Simulation summary

Q: What does r²SCAN+rVV10//rev-vdW-DF2 give for the reaction RuCp2* → Ru(Cp)* + (Cp)* on Ru(10-15) precovered with 1.8 (Cp) per nm² (surface cell area 1.69 nm²) (remark: the same calculation in rev-vdW-DF2 missed its lab check on clean surfaces' barriers; the barrier may be too high, as the path starts above the reactants' lowest state)?
A: The activation barrier relative to the adsorbed reactant is 0.68 eV and the energy of the activated complex relative to the reactant in the gas phase is -1.76 eV.

Task: estimate the RPBE//rev-vdW-DF2 result for the carbon-depositing step CCCC* → CCC* + C* on the (110) face of molybdenum.
Answer: activation barrier relative to the adsorbed reactant 1.40 eV